Calculated properties

HSE06 ΔSCF on r2SCAN+rVV10 geometries predicts that a C atom (bonded to 2 O and C, and to C of the surface) of intact adsorbed acetic acid on bare 4H-SiC(11-20) (coverage 0.93 per nm²) (remark: at best metastable, as a reacted form is lower) has a core-level C 1s binding energy (from the vacuum level of the adsorbate-free surface, calibrated to one measured line) of 293.59 eV and a core-level C 1s binding-energy shift (relative to the substrate's own line) of 5.69 eV. HSE06-D3(BJ)//r2SCAN+rVV10 with a ωB97M-V cluster correction gives the reaction O-Al(iBu)2* + NH3 → O-Al(iBu)(NH2)* + isobutane (co-reactant's ligand exchange; following O-H* + Al(iBu)3 → O-Al(iBu)2* + isobutane; the grafted Al is bonded to one O and one OH of the surface) on α-cristobalite SiO2(101) surface with 4.9 single silanol groups/nm² (1.63 nm² cell) (remark: not checked against measurements; includes a rearrangement of the surface) an adsorption energy before reaction (negative if bound) of -1.14 eV. r2SCAN on HSE06 geometries predicts that C on N's site next to O on N's site in BN in F-43m (charge +1, spin 1/2, about C1 symmetry, nucleus: N with 4 B at 1.56 to 1.59 Å, 2.5 Å from the atom with the most spin) (remark: in a test radical the isotropic part was over 25% off the all-electron value) has an isotropic ¹⁴N hyperfine coupling a of 8.49 MHz and an axial ¹⁴N hyperfine coupling b (A∥ = a + 2b) of 4.01 MHz. r²SCAN gives an O atom (bonded to 3 Ga and 1 Zn; 3.43 Å from the defect) at interstitial H (charge +1; as a hydroxyl; nearest metals Ga at 2.4 Å, Ga at 2.4 Å, Zn at 2.5 Å, Zn at 2.6 Å and Zn at 2.9 Å) in amorphous Ga-Zn oxide (Ga:Zn = 1:1) (remark: such values missed their lab check; a learned potential made the glass; the sign means little, as η is near 1) a quadrupole coupling C_Q of ¹⁷O of 3.12 MHz and a field-gradient asymmetry η of 0.99. r²SCAN predicts that Ti-site Rh (Rh_{Ti}) in rutile TiO2 in P42/mnm (net spin 2 μB at charge +1 and 1 μB at charge 0, in a metastable form at charge +1 and 0) (remark: depends on the cell's size; such values missed their lab check) has a relaxation energy (charge +1, from the geometry of charge 0) of 0.54 eV, a Huang Rhys factor (charge +1, from the geometry of charge 0) of 10, an effective phonon energy (charge +1, along the +1/0 configuration coordinate) of 39 meV, a relaxation energy (charge 0, from the geometry of charge +1) of 0.57 eV, a Huang Rhys factor (charge 0, from the geometry of charge +1) of 11 and an effective phonon energy (charge 0, along the +1/0 configuration coordinate) of 40 meV. PBEsol on HSE06 geometries gives a S–Zr defect pair (S_{N}–Zr_{Al}) in AlN (charge -1, spin 1/2, about C1 symmetry, nucleus: Zr with 4 N at 2.13 to 2.50 Å and 1 S at 2.42 Å, part of the defect and with the most spin) (remark: hardly checked against measurements for such a metal; the ground state is unsure; much of the isotropic part may be the PAW potential's error; the isotropic part is numerically unsure by about 3 MHz; the orbital term is left out, and may be large; the isotropic part lacks core polarization) an isotropic ⁹¹Zr hyperfine coupling a of 44.6 MHz. DD-r2SCAN predicts that an Al–B defect pair (Al_{Mg}–B_{Mg}) in MgO (in its lowest form at each charge) (remark: the supercell may bias an open shell's anisotropy; not checked against measurements) has a lowest principal value of the elastic dipole (positive if it expands the crystal) (charge +1, Fermi level at the valence band top) of -8.4 eV, a middle principal value of the elastic dipole (positive if it expands the crystal) (charge +1, Fermi level at the valence band top) of -4.8 eV and a highest principal value of the elastic dipole (positive if it expands the crystal) (charge +1, Fermi level at the valence band top) of 4.8 eV. r²SCAN predicts that a Zn atom (bonded to 4 O; 2.62 Å from the defect) at interstitial H (charge -1; as a hydroxyl; nearest metals Zn at 2.6 Å, In at 2.7 Å, In at 3.0 Å, In at 3.1 Å and In at 3.1 Å) in amorphous In-Ga-Zn oxide (In:Ga:Zn = 2:1:1) (remark: not checked against measurements; a learned potential made the glass; metals trap two of the electrons, and in HSE06 such forms are almost never as stable as charge +1; includes a lasting rearrangement of the glass; without the cell's charged background, about 0.2 eV higher per unit of positive charge; with the core hole its sign may differ) has an initial-state Zn 1s binding-energy shift (relative to its element's mean in the defect-free film) of 0.11 eV and an initial-state Zn 1s binding-energy shift (relative to the same atom without the defect) of 0.10 eV. r2SCAN+rVV10 predicts that the band of the O-H stretch of hydrogen-bonded OH bonded to two Al (the higher in wavenumber of 2 such; one mode per cell) at the reacting site after the step O-H* + O-HfCl3* → (O)2HfCl2* + HCl (earlier: HfCl4 binds at O-H and loses Cl as HCl) on hydroxylated α-Al2O3(0001) surface with 15.3 bridging OH groups per nm² (1.4 nm² cell) (remark: the product may have lower forms) has a mean length of the stretching bonds of 0.969 Å, a Cartesian force constant between the bond's two atoms (along the bond) of 45.6 eV/Å² and a hydrogen-bond length from H to O of 2.12 Å. r2SCAN+rVV10 gives layered hexagonal (held flat) ZnO with Be on 25% of the cation sites (clamped to the wurtzite phase's (0001) plane at +3% biaxial strain, one quasi-random Zn36Be12O48 cell) a mean Bader charge of Zn of 1.31 e, a mean Bader charge of Be of 1.76 e and a mean Bader charge of O of -1.42 e. PBEsol on HSE06 geometries gives Li on Ga's site next to S on N's site in wurtzite GaN in P63mc (charge 0, spin 1/2, about Cs symmetry, nucleus: Ga with 4 N at 1.94 to 1.95 Å, 3.52 Å from the atom with the most spin) (remark: the isotropic part lacks core polarization) an isotropic ⁶⁹Ga hyperfine coupling a of -13.3 MHz and an axial ⁶⁹Ga hyperfine coupling b (A∥ = a + 2b) of 0.53 MHz. r2SCAN+rVV10 gives one Ne atom in amorphous Ga2O3 network (at one cell's bottleneck, in a ring of 6 Ga and 6 O atoms, centred 0.73 Å from the nearest atom of the undisturbed glass, closest contact Ne to Ga 2.31 Å, at the transition state) (remark: a learned potential made the glass; bonds of the glass change; the barrier is only a lower bound for its path; one of the path's saddles is unconfirmed, so the barrier may be too low; a lower path may be missing) a harmonic wavenumber of the guest with the glass held still (highest mode) of 320 cm-1 and a harmonic wavenumber of the guest with the glass held still (2nd highest mode) of 200 cm-1. r2SCAN with half a core hole predicts that an O atom (neighbours Zn at 2.10 Å (which has 5 O), In at 2.20 Å (5 O), In at 2.27 Å (5 O), In at 2.33 Å (6 O); 2.66 Å from the defect) at an O vacancy (charge +2; the missing O was bonded to 2 In and 2 Zn; nearest metals Zn at 2.5 Å, Zn at 2.5 Å, In at 2.5 Å, In at 3.0 Å and Zn at 3.1 Å) in a-InGaZnO (In:Ga:Zn = 2:1:3) (1 eV broadening, energy scale calibrated to ZnO's measured peak) (remark: such values missed their lab check; a learned potential made the glass) has an onset of the O K-edge absorption (where the cross-section reaches 0.25 Mb) of 530.97 eV, a centroid of the O K-edge absorption (over 528 to 548 eV) of 537.89 eV, a peak energy of the O K-edge absorption (1st of 3 peaks) of 533.0 eV, a peak energy of the O K-edge absorption (2nd of 3 peaks) of 537.9 eV and a peak energy of the O K-edge absorption (3rd of 3 peaks) of 546.4 eV. PBEsol on rescaled r2SCAN geometries predicts that the V_Al–B complex in V2AlC in P63/mmc (B next to 6 V and 6 Al) (remark: not checked against measurements) has a binding energy of interstitial B to the vacancy (positive if they attract, without zero-point energy) of 2.70 eV and a binding energy of interstitial B to the vacancy (positive if they attract, with zero-point energy from r2SCAN) of 2.76 eV. r2SCAN with HSE06 band edges predicts that Sc-site Pd (Pd_{Sc}) in cubic Sc2O3 (on the 8a site with 6 O neighbours at a mean 2.12 Å) (remark: less sure for a partly filled d or f shell; a charge may not be stable; the host's gap may be too narrow) has a transition level above valence band (-1/-2) of 4.18 eV, a transition level below conduction band (-1/-2) of 1.51 eV, a transition level above valence band (-2/-3) of 4.31 eV and a transition level below conduction band (-2/-3) of 1.38 eV. r2SCAN+rVV10 gives hexafluorobutadiene adsorbed on hydroxylated monoclinic HfO2(001), with 7.6 bridging OH per nm² (coverage 0.95 per nm², reacted: C4HF6 (with H from the surface, on Hf and O)) (remark: not checked against measurements; other products may be lower) a reactive adsorption energy from the gas (negative if exothermic) of -1.65 eV. HSE06 (relaxed in HSE06) gives a water molecule added to amorphous gallium–zinc oxide (Ga:Zn = 1:2), either intact or as two hydroxyl groups (at a site beside a void where it rests at charge 0 as two hydroxyls, with O bonded to Ga at 1.86 Å, Ga at 1.88 Å, and O bonded to Zn at 2.01 Å, Zn at 2.06 Å, Zn at 2.07 Å) (remark: a learned potential made the glass; not checked against measurements, and a related check on crystals missed; one site in one model; includes a lasting rearrangement of the glass) an energy as two hydroxyls less that as the whole molecule of -0.22 eV. r2SCAN-D4//ωB97X-D3(BJ) predicts that the entrance-channel complex of the gas-phase Ga(CH3)3 + Br → Ga(CH2)(CH3)2 + HBr abstraction (doublet) (remark: not checked against measurements) has an enthalpy at 298 K relative to the separated reactants of -138.8 kJ/mol. HSE06 predicts that an O vacancy near the interface of orthorhombic HfO2(100) on amorphous SiO2 (0.3 Å into the orthorhombic HfO2 from interface 2, at a site bonded to 2 Hf + 1 Si) (remark: one site in one model; this method missed its lab check) has a transition level above valence band of amorphous SiO2 (-1/-2) of 5.96 eV and a transition level below conduction band of amorphous SiO2 (-1/-2) of 1.52 eV. HSE06 on r2SCAN geometries predicts that an O atom (bonded to 3 Ga; 2.33 Å from the defect) at an O vacancy (charge +2; the missing O was bonded to 3 Ga; nearest metals Ga at 1.8 Å, Ga at 2.3 Å, Ga at 2.4 Å, Ga at 2.5 Å and In at 3.5 Å) in amorphous InGaO_x (In/Ga = 1/5) (remark: such values missed their lab check; a learned potential made the glass) has a quadrupole coupling C_Q of ¹⁷O of 5.56 MHz. r2SCAN+rVV10 predicts that Hf0.5Zr0.5O2 with the monoclinic P21/c structure, Pr acceptors on 12.5% of the cation sublattice, O-site vacancies (3.12%) providing charge compensation (stress-free, one quasi-random Hf14Zr14Pr4O62 cell) has a mean static permittivity (at fixed strain) of 19.1, a lowest principal static permittivity (at fixed strain) of 16.3, a middle principal static permittivity (at fixed strain) of 19.7 and a highest principal static permittivity (at fixed strain) of 21.2. ωB97M-V/SMD//B3LYP-D4 gives Si–O bond cleavage by aqueous F⁻ in the low-k organosilicate cluster model Si(OSiH3)(CH3)2-OSiH3 (3 further explicit waters, etchant at 1 mol/L, associative path) (remark: this method missed its lab check; the change with temperature is unreliable) a Gibbs energy barrier at 80 °C (largest rise from the reactants or any minimum reached first) of 94.5 kJ/mol and a log10 of the Eyring rate per bond in s⁻¹ (80 °C, 1 mol/L of etchant) of -1.1. r²SCAN predicts that Co diffusion along the (20-21)[1-210] symmetric tilt grain boundary in hcp Ru (remark: this method missed its lab check) has an energy of the substitutional Co above the most stable state of Co there of 0.00 eV and an energy of the pair of substitutional Co and a vacancy on Ru sites above the most stable state of Co there of 1.86 eV. RPBE//rev-vdW-DF2 predicts that the decomposition of surface-bound CH3CH2OH to surface-bound CH3CH2O and H on Mo(110) with 5.3 coadsorbed I atoms per nm² (1.12 nm² cell) (remark: the layer rearranges into a higher form than its reference, and a lower one may exist) has a reverse activation barrier from the separately adsorbed products of 1.13 eV and an energy of the transition state less that on the clean surface, both relative to the gas of 0.57 eV. r²SCAN predicts that a Zn atom (bonded to 4 O; 2.39 Å from the defect) at interstitial H (charge +1; as a hydroxyl; nearest metals Zn at 2.3 Å, Zn at 2.4 Å, Ga at 2.4 Å, Ga at 2.5 Å and In at 3.0 Å) in a-InGaZnO (In:Ga:Zn = 2:3:1) (remark: not checked against measurements; a learned potential made the glass; without the cell's charged background, about 0.2 eV higher per unit of positive charge; with the core hole its sign may differ) has an initial-state Zn 1s binding-energy shift (relative to its element's mean in the defect-free film) of 0.36 eV and an initial-state Zn 1s binding-energy shift (relative to the same atom without the defect) of 0.19 eV. DD-r2SCAN + one-dimensional multiphonon theory with HSE06 coupling predicts that Mg on Zn's site next to N on O's site in InGaZnO4 in P2/m (with its cations ordered, on the O site with 2 Ga + 2 Zn neighbours at a mean 1.99 Å, net spin 2 μB at charge +3 and 1 μB at charge +2, in a metastable form at charge +3) (remark: one charge is never the lowest (negative U); the pair isn't bound at some charges; other routes probably dominate; depends on where the coupling is taken; such values missed their lab check badly, and real capture can be far faster) has a direct multiphonon capture cross-section at 300 K (electron capture at charge +3) of 4.7e-16 cm². PBEsol gives Hf diffusion along the coincidence interface of Cu(111) with N-terminated TiN(111) (matched at 4:3 surface cells, rotated by 30°, TiN strained by -2.4% and -2.4%) (remark: the same calculation in r2SCAN missed its lab check; an idealized interface) an energy of the substitutional Hf above the most stable state of Hf there of 0.00 eV, an energy of the pair of substitutional Hf and a vacancy on Cu sites above the most stable state of Hf there of 0.04 eV and an energy of the Hf interstitial or interstitialcy above the most stable state of Hf there of 2.61 eV. LC-ωPBE-D3(BJ)/SMD//B3LYP-D4 predicts that the aqueous-phase reaction of H2O with Si(SiH3)(OH)2-SiH3 (Si cluster model) that breaks the Si-Si bond (4 further explicit waters, in pure water, direct path with no adduct) (remark: this method missed its lab check; the change with temperature is unreliable) has a log10 of the Eyring rate per bond in s⁻¹ (80 °C, in pure water) of -3.9 and a log10 of the Eyring rate per bond in s⁻¹ (160 °C, in pure water) of -2.7. harmonic transition-state theory on rev-vdW-DF2 gives the dissociation of adsorbed CH3CHCH2 into adsorbed CH2CHCH2 and adsorbed H on the Si-terminated (011) surface of IrSi (b < a < c setting) precovered with 15.3 Si per nm² (1.57 nm² cell) (remark: this method missed its lab check on clean surfaces' barriers; the surface itself rearranges; an adsorbed state may be short-lived; the barrier may be too high, as the path starts above the reactants' lowest state; the layer is metastable) a log10 of the backward rate constant in s⁻¹ (300 °C, per site at unit coverages) of 0.0. r²SCAN predicts that an O atom (bonded to 1 Ga and 2 Zn; 2.82 Å from the defect) (the higher in shift of 2 such) at an O vacancy holding two H (charge 0; as two H on metals; the missing O was bonded to 2 Ga and 1 Zn; nearest metals Ga at 2.0 Å, Zn at 2.0 Å, Ga at 2.3 Å, Ga at 3.2 Å and Ga at 3.2 Å) in amorphous GaZnO_x (Ga/Zn = 2/1) (remark: not checked against measurements; a learned potential made the glass; with the core hole its sign may differ) has an initial-state O 1s binding-energy shift (relative to its element's mean in the defect-free film) of -0.10 eV and an initial-state O 1s binding-energy shift (relative to the same atom without the defect) of 0.07 eV. HSE06 on r2SCAN+rVV10 geometries predicts that Ca-doped rock-salt BaO (1 Ca replacing Ba in 16 formula units) (stress-free, space group R3m) (remark: not checked against measurements) has a calculated band gap of 3.4 eV. r2SCAN+rVV10 predicts that the reaction Cd(Me2amd)* + F* → Cd vacancy + CdF(Me2amd)(g) (Me2amd = N,N'-dimethylacetamidinate) at a top Cd atom (originally bonded to 7 F) on CdF2(111) (1.50 nm² cell) (remark: not checked against measurements; a state may be metastable) has a desorption energy of the etch product of 4.48 eV.